formula, space group, system, theory, result
Sr2Ag3InBi4, C222, "Pd_Ag (4-fold site), 1-in-9 replacement", HSE, DOS near EF (about ±0.4 eV) 0.235 states/eV per atom
V2MoSe6, P-1, -, r²SCAN+D3(BJ), DOS near EF (about ±0.4 eV) 0.409 states/eV per atom
HfW3N2, P4mm, "C_N (next to 4 Hf and 2 W), 1-in-8 replacement", vdW-DF, DOS near EF (about ±0.4 eV) 0.350 states/eV per atom
ZrTiTa2Si8, Amm2, -, SCAN+rVV10, DOS near EF (about ±0.4 eV) 0.389 states/eV per atom
Ba2RhAgN, P4/mmm, "Mn substituting for Ag, 1 in 6", HSE12s, DOS near EF (about ±0.4 eV) 0.381 states/eV per atom; DOS spin polarization near EF -2.38 %; total magnetic moment per cell 5.189 Bohr magnetons; maximum site-projected spin moment 5.151 Bohr magnetons
HfIrAl2, Cmcm, "Ni substituting for Ir, 1 in 8", HSEsol, DOS near EF (about ±0.4 eV) 0.314 states/eV per atom
GdCo9Si2, I41/amd, "Ni substituting for Co (12-fold site), 1 in 18", r²SCAN, DOS near EF (about ±0.4 eV) 0.945 states/eV per atom; DOS spin polarization near EF -52.90 %; total magnetic moment per cell 34.83 Bohr magnetons; maximum site-projected spin moment 6.665 Bohr magnetons
V3SiC, Cmcm, "P_C, 1-in-6 replacement", AM05, DOS near EF (about ±0.4 eV) 0.669 states/eV per atom
Sc4As2SeS, P2/m, "Cl_S, 1-in-4 replacement", DFT-LDA, DOS near EF (about ±0.4 eV) 0.449 states/eV per atom
TiCuAl, Amm2, -, optPBE-vdW, DOS near EF (about ±0.4 eV) 0.812 states/eV per atom; DOS spin polarization near EF -5.85 %; maximum site-projected spin moment 0.847 Bohr magnetons
Y4PtAl3, Pmm2, "neutral Al_Pt, supercell size: 32 atoms", optB88-vdW, DOS near EF (about ±0.4 eV) 0.890 states/eV per atom
La2ScPt3Si4, P-4m2, "neutral Sc-on-Pt antisite (4-fold site), 30-atom cell", mBEEF, DOS near EF (about ±0.4 eV) 0.373 states/eV per atom
niobium diboride (NbB2), P-3m1, "Si_Nb, 1-in-18 replacement", GGA-PBEsol, DOS near EF (about ±0.4 eV) 0.329 states/eV per atom
Rh3NiAl4, P4/mmm, "neutral Rh_Al (8-fold site), supercell size: 32 atoms", BEEF-vdW, DOS near EF (about ±0.4 eV) 0.488 states/eV per atom
Ti2NbRuAl4, Pmmm, "Ta_Nb, 1-in-4 replacement", HSE, DOS near EF (about ±0.4 eV) 0.489 states/eV per atom
BaLa4, I4/mmm, -, GGA-PBEsol, DOS near EF (about ±0.4 eV) 1.536 states/eV per atom
Sc3RhGaAl2SnGe, Pm, -, r²SCAN, DOS near EF (about ±0.4 eV) 0.340 states/eV per atom; shear modulus (VRH average) 68.82 GPa; Young's modulus E in the Hill approximation 168.7 GPa; enthalpy of mixing ΔH_mix from the Amm2 end members Sc3RhGaAl2Ge2 and Sc3RhGaAl2Sn2 9.566 meV/atom; ν_VRH 0.225; polycrystalline longitudinal elastic wave velocity vl 5.902 km s⁻¹
LiZrAu4, F-43m, -, rSCAN, DOS near EF (about ±0.4 eV) 0.592 states/eV per atom
MnAgAl2, P4/mmm, "neutral v_Mn, supercell size: 32 atoms", r²SCAN+rVV10, DOS near EF (about ±0.4 eV) 0.331 states/eV per atom; DOS spin polarization near EF -9.17 %; total magnetic moment per cell 19.41 Bohr magnetons; maximum site-projected spin moment 3.052 Bohr magnetons
Mg2Au4CuSn, R-3m, "neutral v_Mg, supercell size: 32 atoms", HSE, DOS near EF (about ±0.4 eV) 0.251 states/eV per atom
AuCo2Te4, I41/amd, "neutral Te antisite on the Au site, 28-site supercell", HSE, DOS near EF (about ±0.4 eV) 0.193 states/eV per atom
Ge2Si2C, Cm, -, GGA-PBEsol, DOS near EF (about ±0.4 eV) 0.073 states/eV per atom
V3CrSe8, R-3m, -, rVV10, DOS near EF (about ±0.4 eV) 0.638 states/eV per atom; DOS spin polarization near EF -17.67 %; maximum site-projected spin moment 2.264 Bohr magnetons
Ba2Sr2Zn, I4/mmm, "Ca substituting for Ba, 10% Ca", r²SCAN+D3(BJ), DOS near EF (about ±0.4 eV) 1.074 states/eV per atom
AgZnGaSe3, P1, -, DFT-LDA, DOS near EF (about ±0.4 eV) 0.066 states/eV per atom
Y5Cd, P4/mmm, -, GGA-PBEsol, DOS near EF (about ±0.4 eV) 1.399 states/eV per atom; shear modulus (VRH average) 23.96 GPa; Young's modulus E in the Hill approximation 61.16 GPa; C11 76.42 GPa; C12 20.84 GPa; C13 38.42 GPa
Y3CuO, Cmcm, -, HSE, DOS near EF (about ±0.4 eV) 0.617 states/eV per atom
D019 Fe3Ga, -, "Pt_Fe, dopant: Pt, 16.7%", r²SCAN+rVV10, DOS near EF (about ±0.4 eV) 0.553 states/eV per atom; DOS spin polarization near EF -40.15 %; total magnetic moment per cell 13.12 Bohr magnetons; maximum site-projected spin moment 2.799 Bohr magnetons
Ti3HfCN3, Pm-3m, "neutral N_C, supercell size: 32 atoms", HISS, DOS near EF (about ±0.4 eV) 0.309 states/eV per atom
Ti6AlGaC, F-43m, -, mBEEF, DOS near EF (about ±0.4 eV) 0.945 states/eV per atom; DOS spin polarization near EF -14.49 %; maximum site-projected spin moment 0.290 Bohr magnetons; enthalpy of mixing ΔH_mix from the Fm-3m end members Ti6Ga2C and Ti6Al2C 0.864 meV/atom
FeCoAl2, P4/mmm, "neutral Al vacancy, under +2.25% of biaxial strain in the (001) plane, 32-atom cell", r²SCAN, DOS near EF (about ±0.4 eV) 0.498 states/eV per atom; DOS spin polarization near EF -25.80 %; total magnetic moment per cell 6.569 Bohr magnetons; maximum site-projected spin moment 2.339 Bohr magnetons
Ag5BiTe6, C2/m, "neutral Te-on-Ag antisite (site 1 of 3), 36-atom cell", r²SCAN, DOS near EF (about ±0.4 eV) 0.492 states/eV per atom